amorphous SiO2 with 4.1 OH per nm², reaction O-[C3H9Si]* + Ru(EtCp)(dmpd) → O-Ru(EtCp)* + [C3H9Si]dmpd (Ru(EtCp)(dmpd) = (2,4-dimethylpentadienyl)(ethylcyclopentadienyl)ruthenium) at a full inhibitor layer of (dimethylamino)trimethylsilane (bound by SiMe3(NMe2) + H* → SiC3H9* + C2H7N; 2.8 per nm²), less one molecule per cell,, 1.45 nm² cell by HSE06-D3(BJ)//r2SCAN+rVV10 (remark: not checked against measurements; one patch of a glass that a learned potential made; the separated products may be too high; the slab has a lower form) -> reaction energy (from the separated reactants to the separated products) 2.97 eV